Calculated properties

When an added S atom (bonded to 1 Si at 2.13 Å, 1 Ga at 2.31 Å and 1 In at 2.60 Å; 0.7 Å into the amorphous InGaZnO4 from the interface) at an O vacancy with added S (charge 0; 0.7 Å into the amorphous InGaZnO4 from the interface) in a stack of a-SiO₂ on a-InGaZnO₄ is calculated with HSE06 (remark: one small model of the interface), the ground-state intrinsic atomic orbital charge q_IAO of S is -0.41 e.